DFT results

reaction Ru(cod)(CO)3(g) + 11 O2(g) → Ru(s) + 8 CO2(g) + 3 CO(g) + 6 H2O(g), cod: 1,5-cyclooctadiene | RPBE//rev-vdW-DF2 (remark: this method missed its lab check, putting depositions too far uphill) | ΔE_rxn (electronic) -43.08 eV | reaction free energy at 200 °C with each gas at 1 bar -46.44 eV | reaction free energy at 300 °C with each gas at 1 bar -47.15 eV | reaction free energy at 400 °C with each gas at 1 bar -47.85 eV
reaction Rh(C2H4)2(acac)(g) + 2 (CH3)3CNH2(g) → Rh(s) + 2 CH2CNH(g) + 2 CH2CO(g) + 9/2 C2H6(g), acac: acetylacetonate | RPBE//rev-vdW-DF2 (remark: this method missed its lab check, putting depositions too far uphill) | ΔE_rxn (electronic) 2.54 eV | reaction free energy at 200 °C with each gas at 1 bar -2.36 eV | reaction free energy at 300 °C with each gas at 1 bar -3.26 eV | reaction free energy at 400 °C with each gas at 1 bar -4.15 eV
reaction ScCp3(g) + 63/5 Al(CH3)2Cl(g) → Al3Sc(s) + 33/10 AlCp(g) + 63/10 Al(CH3)Cl2(g) + 3/2 H2(g) + 87/5 CH3(g) | RPBE//rev-vdW-DF2 (remark: this method missed its lab check, putting depositions too far uphill) | ΔE_rxn (electronic) 34.16 eV | reaction free energy at 200 °C with each gas at 1 bar 23.28 eV | reaction free energy at 300 °C with each gas at 1 bar 21.41 eV | reaction free energy at 400 °C with each gas at 1 bar 19.56 eV
reaction MoOF4(g) + 3 CO(g) → Mo(s) + 2 CF2O(g) + CO2(g) | optB88-vdW//rev-vdW-DF2 (remark: this method missed its lab check, putting depositions too far uphill) | ΔE_rxn (electronic) 0.99 eV | reaction free energy at 200 °C with each gas at 1 bar 2.07 eV | reaction free energy at 300 °C with each gas at 1 bar 2.26 eV | reaction free energy at 400 °C with each gas at 1 bar 2.45 eV
reaction 5 Ni(tmeda)Cl2(g) + 3 AlI3(g) → Ni5Al3(s) + 4 tmeda(g) + 2 C2H2(g) + 2 HCN(g) + 9/2 I2(g) + 10 HCl(g), tmeda: tetramethylethylenediamine | r²SCAN+rVV10//rev-vdW-DF2 (remark: this method missed its lab check, putting depositions too far uphill) | ΔE_rxn (electronic) 22.11 eV | reaction free energy at 200 °C with each gas at 1 bar 9.61 eV | reaction free energy at 300 °C with each gas at 1 bar 7.41 eV | reaction free energy at 400 °C with each gas at 1 bar 5.20 eV
reaction 7 Al(CH3CH(CH2)CH3)3(g) + TiF4(g) → Al3Ti(s) + 4 Al(CH3CH(CH2)CH3)2F(g) + 13 CH3C(CH2)CH3(g) + 13/2 H2(g) | r²SCAN+rVV10//rev-vdW-DF2 (remark: this method missed its lab check, putting depositions too far uphill) | ΔE_rxn (electronic) 8.62 eV | reaction free energy at 200 °C with each gas at 1 bar -4.32 eV | reaction free energy at 300 °C with each gas at 1 bar -6.63 eV | reaction free energy at 400 °C with each gas at 1 bar -8.95 eV
reaction Ir(C2H4)2Cp(g) + 5/4 CH3OH(g) → Ir(s) + 9/2 C2H4(g) + 5/4 CO(g) | r²SCAN+rVV10//rev-vdW-DF2 (remark: this method missed its lab check, putting depositions too far uphill) | ΔE_rxn (electronic) 2.07 eV | reaction free energy at 200 °C with each gas at 1 bar -0.92 eV | reaction free energy at 300 °C with each gas at 1 bar -1.48 eV | reaction free energy at 400 °C with each gas at 1 bar -2.03 eV
reaction 3 Cu(P(CH3)3)Cp(g) + 4 Al(C2H5)3(g) → Cu3Al(s) + 3 AlCp(g) + 3 P(CH3)3(g) + 12 C2H4(g) + 6 H2(g) | optB88-vdW//rev-vdW-DF2 (remark: this method missed its lab check, putting depositions too far uphill) | ΔE_rxn (electronic) 10.96 eV | reaction free energy at 200 °C with each gas at 1 bar -1.29 eV | reaction free energy at 300 °C with each gas at 1 bar -3.45 eV | reaction free energy at 400 °C with each gas at 1 bar -5.57 eV